First-principles data

Ni4Si in I4/m | linear response in r²SCAN | electron-phonon interaction constant λ: 0.17
Zr3MgN in Pm-3m | linear response in r²SCAN | electron-phonon interaction constant λ: 0.38
TiSc3N4 in Cmmm | linear response in r²SCAN | electron-phonon interaction constant λ: 0.312
GaTi4C3 in P63/mmc | linear response in r²SCAN | electron-phonon interaction constant λ: 0.20
InRhSm4 in F-43m | linear response in r²SCAN | electron-phonon interaction constant λ: 0.44
Al5Cu in P4/mmm | linear response in PBEsol | electron-phonon interaction constant λ: 0.42
MgLiGe in F-43m, spin-orbit: if heavy | linear response in r²SCAN | electron-phonon interaction constant λ: 0.49
Sc8N5 in R-3m | linear response in r²SCAN | electron-phonon interaction constant λ: 0.33
PdScGe in P-62m | linear response in r²SCAN | electron-phonon interaction constant λ: 0.63
Ti6CN2 in P42/mnm | linear response in r²SCAN | electron-phonon interaction constant λ: 0.32
Nb2ZrC3 in Immm | linear response in r²SCAN | electron-phonon interaction constant λ: 0.75
CuNbSi in P4/nmm | linear response in r²SCAN | electron-phonon interaction constant λ: 0.12
Ti3GeN in Cmcm | linear response in r²SCAN | electron-phonon interaction constant λ: 0.32
Zr8C3N4 in C2/m | linear response in r²SCAN | electron-phonon interaction constant λ: 0.287
ZrHf3N4 in P63/mmc | linear response in r²SCAN | electron-phonon interaction constant λ: 0.622
Pd7Nb in C2/m, spin-orbit: if heavy | linear response in r²SCAN | electron-phonon interaction constant λ: 0.29